Calculated properties

WVSi4 [P4/nmm] / DFT (r2SCAN) / density of states within about 0.4 eV of the Fermi level: 0.283 states/eV per atom
InBa3O5 [I4/mcm, no. 140] / WC / density of states within about 0.4 eV of the Fermi level: 1.028 states/eV per atom
CoGe [Pnma] / DFT-PBEsol / density of states within about 0.4 eV of the Fermi level: 0.826 states/eV per atom
In3Al5P6Bi2 [R3m] / hybrid DFT (HSE06) / density of states within about 0.4 eV of the Fermi level: 0.107 states/eV per atom
VMo4ZrN6 [R3, no. 146], at the lattice parameters of ZrNb4VN6 / HISS / density of states within about 0.4 eV of the Fermi level: 0.471 states/eV per atom
Zr2Ti2N [P4/mmm, no. 123] / optB86b-vdW / density of states within about 0.4 eV of the Fermi level: 0.983 states/eV per atom
Pt3NiBa8 [R-3m, no. 166] / DFT (r2SCAN) / density of states within about 0.4 eV of the Fermi level: 0.628 states/eV per atom / highest zone-centre vibration of the computed cell: 105.7 cm⁻¹ / energy of mixing from Ba2Pt and Ba2Ni in the R-3m structure: 2.228 meV/atom
Ti2NbZrGe2 [I4mm, no. 107] / DFT (r2SCAN) / density of states within about 0.4 eV of the Fermi level: 0.731 states/eV per atom / highest zone-centre vibration of the computed cell: 351.1 cm⁻¹ / energy of mixing from NbTiGe and ZrTiGe in the I4/mmm structure: -4.762 meV/atom
InAu9Sb2 [P-3m1, no. 164] / rVV10 (remark: doubtful) / density of states within about 0.4 eV of the Fermi level: 0.339 states/eV per atom
NbTa2C2N [Cm, no. 8] / OFR2 / density of states within about 0.4 eV of the Fermi level: 0.615 states/eV per atom
Nb3Ru [P4/mmm] / DFT-PBEsol / density of states within about 0.4 eV of the Fermi level: 0.723 states/eV per atom / highest zone-centre vibration of the computed cell: 254.2 cm⁻¹
Ti2NbTa3C6 [P3m1, no. 156] / DFT-PBEsol / density of states within about 0.4 eV of the Fermi level: 0.310 states/eV per atom / shear modulus (Hill average): 227.6 GPa / Young's modulus (Hill average): 549.0 GPa / elastic constant C11: 610.4 GPa / elastic constant C12: 146.4 GPa / elastic constant C13: 181.7 GPa
Al2GaInSrBa [Imm2, no. 44] / DFT (r2SCAN) / density of states within about 0.4 eV of the Fermi level: 0.286 states/eV per atom / highest zone-centre vibration of the computed cell: 258.2 cm⁻¹ / energy of mixing from BaSrGa2Al2 and BaSrIn2Al2 in the P4mm structure: 6.387 meV/atom
YLu3Zr2P6 [Amm2], +0.75% biaxial strain in the (010) plane / DFT (r2SCAN) / density of states within about 0.4 eV of the Fermi level: 0.257 states/eV per atom / energy relative to the unstrained cell: 2.025 meV/atom / mean in-plane stress, positive in tension: 2.070 GPa
AlGa3Sb3N [Pmm2, no. 25] / WC / density of states within about 0.4 eV of the Fermi level: 0.163 states/eV per atom
In4Pt5Pd3 [P-1, no. 2] / SCAN+rVV10 / density of states within about 0.4 eV of the Fermi level: 0.349 states/eV per atom
Al3Cu6SrBa2 [C2/m, no. 12] / HISS+SOC (remark: doubtful: the k-mesh, or the interpolation on it, may be too coarse) / density of states within about 0.4 eV of the Fermi level: 0.458 states/eV per atom
MoNbHfN3 [P312, no. 149] / BEEF-vdW / density of states within about 0.4 eV of the Fermi level: 0.254 states/eV per atom
Zr6NiGa2 [P-62m] / DFT (LDA) / density of states within about 0.4 eV of the Fermi level: 1.111 states/eV per atom
PbIr2Ge [P-6m2, no. 187] / r2SCAN+SOC (remark: doubtful) / density of states within about 0.4 eV of the Fermi level: 0.450 states/eV per atom
Al3In3N2As4 [P3m1, no. 156] / DFT-PBEsol / density of states within about 0.4 eV of the Fermi level: 0.114 states/eV per atom
CdZn3Ir2Sr2 [Pm, no. 6] / DFT (r2SCAN) / density of states within about 0.4 eV of the Fermi level: 0.458 states/eV per atom / highest zone-centre vibration of the computed cell: 233.8 cm⁻¹ / energy of mixing from SrIrZn2 and SrIrCd2 in the R3m structure: 32.20 meV/atom
ZrHf2C [C2/m, no. 12] / HISS / density of states within about 0.4 eV of the Fermi level: 0.590 states/eV per atom / highest zone-centre vibration of the computed cell: 621.1 cm⁻¹ / energy of mixing from Zr3C and Hf3C in the Immm structure: 15.50 meV/atom
CrV3Zr4Ge4 [C2/m, no. 12] / DFT (r2SCAN) / density of states within about 0.4 eV of the Fermi level: 0.477 states/eV per atom / highest zone-centre vibration of the computed cell: 310.2 cm⁻¹